Simulation summary

Task: estimate the r2SCAN result for rhombohedral K3SbSe3 (R3m, #160) (in the K3SbTe3 lattice).
Answer: low-frequency dielectric constant 10.4

Task: estimate the PBEsol result for tetragonal manganese selenogallate (I-42m, #121).
Answer: E_form -0.49 eV atom⁻¹